First-principles data

1. low-quartz SiO2 (0001) surface capped with F at 9.7 atoms per nm², etch step (*O)SiF3 + CF2(g) → SiF3-CF2-*O (CF2 inserting into the Si-O back bond; once the site has reacted with 1 HF), 1.44 nm² slab model: HSE06-D3(BJ)//r2SCAN+rVV10 (remark: r2SCAN+rVV10 missed its lab check on barriers) activation energy Ea with respect to the adsorbed reactant state 1.27 eV, barrier height relative to the separated reactants 1.08 eV, Ea (reverse) 1.63 eV, overall reaction barrier, taken as the greatest climb from any state to one after it 1.27 eV
2. bare amorphous InGaZnO4, C atom (in CF; bonded to F, and to O and Ga of the surface) of reacted CF2 (split into CF (on Ga and O) and F (on Ga and Zn)), coverage 0.86 per nm²: PBEsol ΔSCF on r2SCAN+rVV10 geometries (remark: not checked against measurements; one small patch, and a learned potential made the glass; other products may be lower; less sure, as electrons probably drifted into a level that the hole pulls down) XPS chemical shift of C 1s vs. C bonded to 2 F in CF2(g) -3.26 eV